Within r2SCAN on r2SCAN+rVV10 geometries, a Mo atom (bonded to 2 O and 2 Cl, and to 2 O of the surface) of intact adsorbed MoO2Cl2 on (OH + H)/AlN(10-10) (one Al-OH bond per top Al, one N-H bond per top N) (coverage 1.08 per nm²) (remark: the surface is metastable, as it has a lower form) is found to have a Bader charge on Mo in the ground state of 2.57 e.

gaseous RhCp(cod) (name: (1,5-cyclooctadiene)(cyclopentadienyl)rhodium) was studied in binary-encounter-Bethe (BEB) theory on G0W0 levels//ωB97X-D3(BJ) (remark: not checked against measurements), where its 50 eV total electron ionisation (EI) cross-section equals 40.7 Å², its 70 eV total electron ionisation (EI) cross-section equals 42.5 Å², its 100 eV total electron ionisation (EI) cross-section equals 40.9 Å², its 200 eV total electron ionisation (EI) cross-section equals 32.2 Å², its 500 eV total electron ionisation (EI) cross-section equals 18.8 Å² and its 1000 eV total electron ionisation (EI) cross-section equals 11.4 Å².

Within r2SCAN+rVV10//rev-vdW-DF2, Si$_{2}$Cl$_{6}$ on NiSi(111) with mixed Ni/Si termination and a Me-amd precoverage of 1.9 per nm² (1.54 nm² cell, Me-amd: N,N'-dimethylacetamidinate) (remark: the same calculation in rev-vdW-DF2 missed its lab check on clean surfaces; the search may have missed a lower arrangement of the layer) is found to have a ΔE$_{ads}$ (negative for stable adsorption) of -0.72 eV.

Within ωB97M-V//ωB97X-D3(BJ), the gas-phase dissociative electron attachment e⁻ + PtMe2(PMe3) → PtMe2⁻ + PMe3 (remark: not checked against measurements) is found to have a thermodynamic threshold energy at 0 K of 0.79 eV.

Within HSE06 on r2SCAN geometries, 3C-SiC (space group F-43m) doped with 3.0×10²¹ cm⁻³ Se occupying 6.25% of the C sites (periodic array of neutral dopants, at the undoped r2SCAN lattice, no spin-orbit coupling) (remark: not checked against measurements) is found to have a root-mean-square matrix element for electron scattering by dopants, multiplied by the cell volume, at wavevector transfer 1.44 Å⁻¹ and 0.00 eV from the band edge of 160 eV Å³.

The band of the in-plane vibration of H bonded to three Mo (mixed with the up-and-down vibration of H bonded to three Mo; 2 modes per cell) at the reacting site after the step OMe* → H2C=O* + H* (earlier: OMe is adsorbed alone) on bare molybdenum (110) substrate (1.1 nm² cell) was studied in r2SCAN+rVV10 (remark: such values missed their lab check in r2SCAN+rVV10; the product may have lower forms), where its mean harmonic wavenumber weighted by IR intensity equals 822 cm-1 and its harmonic vibrational frequency upon H-to-D isotopic substitution equals 581 cm-1.

Within DFT (r2SCAN), an O atom (bonded to 2 In and 1 Ga; 2.69 Å from the defect) at an O vacancy holding one H (charge +1; as H on metal; the missing O was bonded to 3 In; nearest metals In at 2.0 Å, In at 2.5 Å, In at 3.2 Å, In at 3.3 Å and Ga at 3.5 Å) in amorphous In-Ga-Zn oxide (In:Ga:Zn = 3:2:1) (remark: such values missed their lab check; a learned potential made the glass) is found to have a ¹⁷O C_Q of 4.97 MHz and a η (EFG) of 0.13.

Within DFT (r2SCAN), the 11 O atoms (those within 4 Å of the defect) at interstitial H (charge -1; as H on metal; nearest metals Zn at 1.6 Å, In at 2.0 Å, Zn at 2.7 Å, Zn at 2.8 Å and Zn at 3.1 Å) in amorphous In-Ga-Zn-O (In:Ga:Zn = 4:2:3) (remark: not checked against measurements; a learned potential made the glass; usually not the lowest form at this charge; includes a lasting rearrangement of the glass; without the cell's charged background, about 0.2 eV higher per unit of positive charge) is found to have a mean initial-state chemical shift in O 1s binding energy with respect to the same sites in the defect-free host of -0.18 eV.

The (N$_{O}$ + Fe$_{Ga}$) complex in β-Ga$_{2}$O$_{3}$ (charge +1, spin 5/2, on the Ga site with 6 O at a mean 2.00 Å and the O site with 3 Ga at a mean 1.87 Å, about Cs symmetry, nucleus: Ga with 6 O at 1.93 to 2.07 Å, 3.07 Å from the atom with the most spin, mean of 2 alike) was studied in r2SCAN on HSE06 geometries (remark: the isotropic part lacks core polarization; in a test radical the isotropic part was over 25% off the all-electron value), where its isotropic hf interaction constant a of ⁶⁹Ga equals 4.63 MHz and its ⁶⁹Ga anisotropic hyperfine parameter b (A∥ = a + 2b) equals 0.72 MHz.

Ni solute at the Σ9 (114)[1-10] STGB in bcc W (substituting for W, 2.35 solute atoms per nm²) was studied in LAK + Landauer transport (remark: the same calculation in r2SCAN missed its lab check on pure metals' clean boundaries; the functionals differ widely on the added resistance; may not be converged), where its segregation-induced change in GB specific resistance equals 0.010 fΩ m², its RA product equals 1.56 fΩ m², its mean probability of electron backscattering at the interface equals 54.4 % and its areal Landauer conductance equals 0.3493 ×10¹⁵ S/m².

one additional Ar atom incorporated in an amorphous Ti$_{35}$Si$_{22}$N$_{43}$ matrix (in one cell, at the most stable site, with nearby atoms Ti 2.62, N 2.65, Si 2.72, N 2.75, N 2.77, Ti 2.99, Ti 3.00, N 3.01, Ti 3.10, Ti 3.26 Å away, without zero-point energy) was studied in RPBE on rescaled r2SCAN geometries (remark: not checked against measurements; a most stable site has a host atom moved to another place, and a lower one may have been missed; a learned potential made the glass), where its ΔE$_{sol}$,min per atom (Ar gas reference) equals 3.32 eV.

Within harmonic transition-state theory on RPBE//rev-vdW-DF2, the HCOOH* fragmentation step giving HCO* + OH* on an Pt(111) slab is found to have a lg(k$_{fwd}$/s⁻¹) at 200 °C of 0.1, a lg(k$_{fwd}$/s⁻¹) at 300 °C of 2.1, a lg(k$_{fwd}$/s⁻¹) at 400 °C of 3.6, a log₁₀(k_−1/s⁻¹), reverse step, per site with θ = 1 for each reacting adsorbate, T = 300 °C of 8.5 and a log₁₀ of the surface reaction probability per collision from the gas phase at 300 °C of -14.9.

Within HSE06 on r2SCAN geometries, a Ga atom (bonded to 6 O; to 5 O without the defect; 3.96 Å from the defect) at interstitial H (charge -1; as H on metal; nearest metals Ga at 1.6 Å, Ga at 2.3 Å, Ga at 2.6 Å, Ga at 3.0 Å and Ga at 3.2 Å) in amorphous oxide of Ga and Zn in the atomic ratio 5:1 (remark: such values missed their lab check; a learned potential made the glass; usually not the lowest form at this charge) is found to have a ⁷¹Ga QCC (C_Q) of -18.8 MHz.

Within r2SCAN ΔSCF on r2SCAN+rVV10 geometries, a surface Ga atom (bonded to 3 N, and to Cl of the adsorbate; 0.1 Å below the adsorbate-free surface's top heavy atom; one of 2 alike) beside intact adsorbed TiCl4 on clean GaN(10-10) (coverage 1.01 per nm²) (remark: its lab check passed, but had no case like this; partly dissociated, with a bond stretched by over 18%; its calibration, in a metal, may not carry over) is found to have a Ga 2p3/2 BE (vs. E$_{vac}$ of the adsorbate-free surface, one-point calibration to experiment) of 1122.53 eV.

An In atom (neighbours O at 2.09, 2.12, 2.13, 2.26, 2.35 and 2.62 Å; nearest metal Ga at 3.10 Å; 5.3 Å from the defect) at an O vacancy (charge +1; the missing O was bonded to 1 In and 2 Ga; nearest metals Ga at 2.0 Å, In at 2.0 Å, Ga at 2.5 Å, Ga at 3.0 Å and Ga at 3.4 Å) in amorphous oxide of In and Ga in the atomic ratio 1:2 was studied in LAK on r2SCAN geometries (remark: not checked against measurements; a learned potential made the glass; the isotropic part lacks core polarization; this form is never the stable one in HSE06), where its isotropic ¹¹⁵In HFCC equals 76.2 MHz, its principal value of A(¹¹⁵In) with the smallest magnitude equals 75.0 MHz, its principal value of A(¹¹⁵In) with the second-largest magnitude equals 75.1 MHz and its largest-magnitude principal value of the ¹¹⁵In hyperfine tensor equals 78.6 MHz.

Within harmonic transition-state theory on optB88-vdW//rev-vdW-DF2, the rearrangement of adsorbed Ta(CH$_{3}$O)$_{5}$(NH$_{2}$) to adsorbed Ta(CH$_{3}$OH)(CH$_{3}$O)$_{4}$(NH) on the N-terminated (10-11) surface of ε-TaN (remark: the same calculation in rev-vdW-DF2 missed its lab check on barriers; the barrier may be far too high, as the path may not begin at the reactant's lowest pose; only an estimate, as no saddle converged) is found to have a lg(k$_{fwd}$/s⁻¹) at 200 °C of 6.4, a lg(k$_{fwd}$/s⁻¹) at 300 °C of 7.9, a lg(k$_{fwd}$/s⁻¹) at 400 °C of 8.9 and a log10 of the reverse rate constant in s⁻¹ at 300 °C of 7.5.

an H-containing Si vacancy near the interface of Si$_{3}$N$_{4}$ on (001) Si (1.2 Å into the Si from interface 1) was studied in HISS (remark: one site in one model; one charge is only metastable; includes a wider rearrangement of the stack; the same calculation in HSE06 missed its lab check), where its -1/-2 trap level above the silicon valence band edge equals 4.12 eV and its -1/-3 trap level above the silicon valence band edge equals 3.51 eV.

P on Ge's site next to Sb on Ge's site in diamond-cubic Ge (Fd-3m) (in its lowest form at each charge) was studied in DFT (r2SCAN) (remark: the pair may not be bound), where its principal value of the isotropic elastic dipole tensor, P, for q = +2 and E$_{F}$ = E$_{VBM}$ (positive = expansive) equals 5.3 eV.

a lone titanium (Ti) atom on free-standing pristine monolayer 1H-WSe$_{2}$, lattice stretched 4% in both in-plane directions was studied in r2SCAN+rVV10 (remark: not checked against measurements; may not be converged; a trap on the path costs more to leave; assumes that the spin changes freely), where its activation energy for penetration of the sheet from the site where it lands equals 0.28 eV.

A Zn atom (neighbours O at 2.02, 2.06, 2.08 and 2.18 Å; H at 1.69 Å; nearest metal In at 3.21 Å; 1.69 Å from the defect) at an O vacancy holding one H (charge -1; as H on metal; the missing O was bonded to 1 In, 1 Ga and 1 Zn; nearest metals In at 1.8 Å, Zn at 2.1 Å, Ga at 2.3 Å, In at 3.2 Å and In at 3.3 Å) in amorphous In-Ga-Zn-O (In:Ga:Zn = 2:3:1) was studied in DFT (r2SCAN) (remark: not checked against measurements; a learned potential made the glass; it may ionize in a larger cell; metals trap two of the electrons, and in HSE06 such forms are almost never as stable as charge +1; includes a lasting rearrangement of the glass; without the cell's charged background, about 0.2 eV higher per unit of positive charge; with the core hole its sign may differ), where its Zn 1s XPS binding energy shift (initial-state approximation) referenced to the mean of all Zn sites in the defect-free film equals -0.14 eV and its initial-state Zn 1s core-level shift (CLS) from the same atom's binding energy in the pristine structure equals 0.04 eV.

The (N$_{O}$ + Ca$_{La}$) complex in rhombohedral AlLaO$_{3}$ (R-3c, #167) (in its lowest form at each charge) was studied in hybrid DFT (HSE06) (remark: rough, as the host's stress is far from linear; the supercell may bias an open shell's anisotropy; depends on the cell's size; not checked against measurements), where its minimum eigenvalue of the elastic dipole tensor P(q = +3), electron chemical potential at the VBM (positive for a defect that expands the host) equals 2.2 eV, its P$_{2}$ (principal elastic dipole components ordered P$_{1}$ ≤ P$_{2}$ ≤ P$_{3}$, positive = expansive), q = +3, E$_{F}$ = E$_{VBM}$ equals 8.1 eV and its maximum eigenvalue of the elastic dipole tensor P$_{ij}$ for q = +3 and E$_{F}$ = E$_{VBM}$ (positive = expansive) equals 26.7 eV.

Within DFT (r2SCAN), a Ga vacancy holding 3 added H near the Al$_{2}$SiO$_{5}$-on-GaN(0001) interface (3.5 Å into the GaN from interface 1, the Ga face, (0001), of GaN against Al2SiO5) (remark: one site in one model; the defect moves or rebonds away from this site; includes a wider rearrangement of the stack; not checked against measurements) is found to have a binding energy (positive if bound) relative to 3 separate atoms of interstitial H 5.1 Å into the GaN (Fermi level at mid-gap of GaN) of 9.74 eV.

Within rev-vdW-DF2, the reaction Cu(hfac)(cod)* → Cu(cod)* + hfac* on Al-terminated θ-CuAl2(001) precovered with 21.9 Cu per nm² (1.83 nm² cell, cod: 1,5-cyclooctadiene, hfac: hexafluoroacetylacetonate) (remark: this method missed its lab check on clean surfaces' barriers; the surface itself rearranges; the layer rearranges into a lower form than its reference; an adsorbed state may be short-lived; it may split as it lands; the saddle has no imaginary mode on a rigid slab; counts from the reactant's rearranged layer; the layer is metastable; an earlier saddle may be higher) is found to have a transition-state energy relative to the adsorbed reactant of 0.10 eV.

Within ωB97M-V/SMD//B3LYP-D4 with no outer waters, V(NO$_{3}$)(H$_{2}$O)$_{5}$²⁺ (aq) (capped trigonal prismatic, triplet, ligand bound by 2 O; ligand, in any protonation state: nitrate) is found to have a smallest Wiberg bond order of the V–O bonds to the ligand of 0.35, a highest V–O Wiberg bond index to the ligand of 0.36, a smallest V–O(water) Wiberg bond index (WBI) of 0.33 and a max Wiberg BO for V–aqua bonds of 0.36.